{"formula": "LaRh3B", "sg": "Pm-3m", "case": "+1.5% uniaxial strain along [001]", "xc": "revPBE", "density of states within about 0.2 eV of the Fermi level [states/eV per atom]": 0.787, "energy relative to the unstrained cell [meV/atom]": 2.347, "uniaxial stress, positive in tension [GPa]": 3.078}
{"formula": "Pt2Cu3La", "sg": "P6/mmm", "case": "-0.8% uniaxial deformation along [1-100]", "xc": "DFT-r2SCAN", "lattice constant a [Å]": 5.218, "lattice constant c [Å]": 4.250, "density [g/cm³]": 11.85, "mean distance to the nearest neighbour [Å]": 2.672, "shortest distance from Pt to its first shell of neighbours [Å]": 2.603, "longest distance from Pt to its first shell of neighbours [Å]": 2.610}
{"formula": "CdSiSe2", "sg": "P-6m2", "case": "-2% uniaxial deformation along [0001]", "xc": "rev-vdW-DF2", "mean transverse strain [%]": 0.729}
{"formula": "SnCdAs2", "sg": "P-4m2", "xc": "revPBE", "volume [Å³/atom]": 30.6}